First-principles data

Calculations on cubic perovskite potassium niobium oxide (uniaxial [001] strain of +1%, laterally clamped) with DFT (r2SCAN) yield a median energy of the optical transitions of 5.420 eV, an energy relative to the unstrained cell of 1.454 meV/atom and a uniaxial stress, positive in tension of 4.021 GPa.
Calculations on BaGe3O4 (P-62c) (+2.4% biaxial strain in the (10-10) plane) with hybrid DFT (HSE06) yield a theoretical smallest direct gap of 3.211 eV.
With DFT (PBEsol), we obtain for NiTiSb<sub>2</sub>O<sub>8</sub> (Cmmm, #65) a volume of 11.0 Å³/atom.
With DFT (LDA), we obtain for W<sub>2</sub>Re<sub>3</sub>S<sub>6</sub>Se<sub>4</sub> (Cm, #8) a theoretical band gap of 0.00 eV.